Computed values

| Formula | System | Functional | Remark | out-of-plane polar displacement of cations relative to anions in cation layer 2 [Å] | out-of-plane polar displacement of cations relative to anions in cation layer 3 [Å] | out-of-plane polar displacement of cations relative to anions in cation layer 4 [Å] | out-of-plane polar displacement of cations relative to anions in cation layer 5 [Å] | out-of-plane polar displacement of cations relative to anions in cation layer 6 [Å] | out-of-plane polar displacement of cations relative to anions in cation layer 7 [Å] |
|---|---|---|---|---|---|---|---|---|---|
| orthorhombic (Pca2_1) Hf0.5Zr0.5O2(001) ferroelectric capacitor with Ti-terminated TiN(111) electrodes at zero bias | 8 cation planes thick, ordered alloy, rock-salt TiN strained to fit the film, abrupt single-domain model, polarization counted from cubic fluorite, with Zr in place of all the outermost cations at its top interface, polarized away from the top interface, planes counted from the interface that the polarization points away from | r2SCAN+rVV10 | not checked against measurements; the film became distorted at an interface | 0.25 | 0.26 | 0.26 | 0.26 | 0.26 | 0.17 |
| Mo/o-Hf0.5Zr0.5O2/Mo stack in short circuit ((001)-oriented Pca2_1 film, (110)-oriented metal) | 8 cation planes thick, ordered alloy, bcc Mo strained to fit the film, abrupt single-domain model, polarization counted from cubic fluorite, with Zr in place of all the outermost cations at its top interface, polarized toward the top interface, planes counted from the interface that the polarization points away from | r2SCAN+rVV10 | not checked against measurements | 0.30 | 0.31 | 0.31 | 0.32 | 0.32 | 0.33 |
| a shorted capacitor of wurtzite Al0.67Sc0.33N (0001) between Ti-ended TiN(111) electrodes | 8 cation planes thick, ordered alloy with zigzag chains of the rarer cation, rock-salt TiN strained to fit the film, abrupt single-domain model, with 1 N removed and 1 O added for each outermost cation at its top interface, polarized away from the top interface, planes counted from the interface that the polarization points away from | r2SCAN+rVV10 | not checked against measurements; the electrode is strained by up to 5.6% | 0.54 | 0.53 | 0.53 | 0.53 | 0.53 | 0.52 |
| a shorted capacitor of polar (Pca21) HfO2 (001) between W(110) electrodes | 8 cation planes thick, bcc W strained to fit the film, abrupt single-domain model, polarization counted from cubic fluorite, with 1/2 O removed and 1/2 N added for each outermost cation at its top interface, polarized away from the top interface, planes counted from the interface that the polarization points away from | r2SCAN+rVV10 | not checked against measurements | 0.30 | 0.31 | 0.31 | 0.31 | 0.32 | 0.32 |
| W/o-ZrO2/W stack in short circuit ((001)-oriented Pca2_1 film, (110)-oriented metal) | 8 cation planes thick, bcc W strained to fit the film, abrupt single-domain model, polarization counted from cubic fluorite, with 1/2 N added for each outermost cation at its top interface, polarized toward the top interface, planes counted from the interface that the polarization points away from | r2SCAN+rVV10 | not checked against measurements | 0.26 | 0.28 | 0.28 | 0.29 | 0.29 | 0.30 |